First-principles data

tetragonal LaY14Zr (P4/mmm)
functional: GGA-PBEsol
density of states within about 0.4 eV of the Fermi level: 1.492 states/eV per atom

Cu3Au-type VPt3, scandium replacing platinum (Sc(Pt)), 1-in-24 replacement
functional: SOGGA
density of states within about 0.4 eV of the Fermi level: 0.994 states/eV per atom
spin polarisation near the Fermi level: 65.99 %
net spin moment of the cell: 12.34 μB
largest spin moment on one atom: 1.516 μB

hexagonal LaGa3 (P63/mmc), neutral lanthanum-site vacancy (V(La)), calculated in a cell of 24 atoms
functional: SCAN
density of states within about 0.4 eV of the Fermi level: 0.402 states/eV per atom

cubic Ti3Ir (Fm-3m), neutral iridium-site vacancy (V(Ir)), calculated in a cell of 32 atoms
functional: mBEEF
density of states within about 0.4 eV of the Fermi level: 1.272 states/eV per atom

SrSi6 (Cmcm), Al substituting for Si (site 2 of 3), 1 in 36
functional: GGA-PBEsol
density of states within about 0.4 eV of the Fermi level: 0.265 states/eV per atom

ZnPbTi4N2 (P-6m2)
functional: r2SCAN+rVV10
density of states within about 0.4 eV of the Fermi level: 0.556 states/eV per atom

A-site-ordered perovskite LaRu4Cu3O12
functional: r2SCAN+rVV10
density of states within about 0.4 eV of the Fermi level: 0.732 states/eV per atom

monoclinic BaIrCu (C2/m), strontium replacing barium (Sr(Ba)), 1-in-12 replacement
functional: GGA-PBEsol
density of states within about 0.4 eV of the Fermi level: 0.514 states/eV per atom